Simulation summary

With r²SCAN+U, we obtain for SrZnCo2F8 [P2/m] a mean spins with what they induce (Co) of 3 μB.

Calculations on Na3CrH7 [Cm] with DFT (r2SCAN) yield a largest spin moment within a sphere of 1.46 μB.

Calculations on Ba3Pd7In2 [R-3m] with DFT (r2SCAN) yield a mean interband ε2 from 800 to 2500 nm of 25.

With DFT (r2SCAN), we obtain for AgIn6Sn2 [C2/m] a states at the Fermi level of 0.43 per eV per atom.

With DFT (r2SCAN), we obtain for Sc8CoAg2 [C2/m] a states at the Fermi level of 0.59 per eV per atom.

Calculations on ordered TcSe0.5S1.5 [P-1] with r²SCAN+rVV10 yield an energy above hull of 5 meV/atom, a cohesive energy of 4.91 eV/atom and a density of 5.44 g/cm³.

With DFT (r2SCAN), we obtain for V2FePd5 [Pbam] a magnetic moment of 0.09 μB/atom.

With r²SCAN+rVV10, we obtain for CuMo6Se6 [C2/m] an interband ε2 (3 eV) of 16 and an interband ε2 (5 eV) of 12.

Calculations on NpSn3 [Pm-3m] with DFT (r2SCAN) yield a formation energy of -0.34 eV/atom.

Calculations on Ca3AuAl3Sn2 [P-62m] with DFT (r2SCAN) yield an elastic constant (C11) of 108 GPa, an elastic constant (C12) of 35.4 GPa, an elastic constant (C13) of 31.5 GPa, an elastic constant (C33) of 127 GPa and an elastic constant (C44) of 56.4 GPa.

With r²SCAN+rVV10, we obtain for C15H10ClNO [P-1] an electron density of states mass of 6.5 m_e, an effective density of conduction states at 300 K of 4.2e+20 per cm³, a distance to the next conduction band of 0.02 eV, a hole mass of 4.5 m_e, a hole density of states mass of 7.4 m_e and an effective density of valence states at 300 K of 5.1e+20 per cm³.

With DFT (r2SCAN), we obtain for K3Na2IrO6 [C2/m] a formation energy of -1.38 eV/atom.